First-principles data

[B3LYP-D4/C-PCM with 12 explicit outer waters] Cu(N2H4)(H2O)5²⁺ (aq), octahedral, doublet, ligand bound by 1 amine N; ligand, in any protonation state: hydrazine: average Cu–N(amine) bond length = 2.029 Å, average copper–water bond length = 2.203 Å, nHB donated to outer-shell waters = 9, number of hydrogen bonds donated to the solute by outer-shell water molecules = 4
[B3LYP-D4/C-PCM with 12 explicit outer waters] [Cu(C2H8N2)(H2O)]⁺ in aqueous solution, trigonal planar, singlet, ligand bound by 2 amine N; ligand, in any protonation state: ethylenediamine: average Cu–N(amine) bond length = 2.103 Å, average copper–water bond length = 1.985 Å, nHB donated to outer-shell waters = 5, number of hydrogen bonds donated to the solute by outer-shell water molecules = 1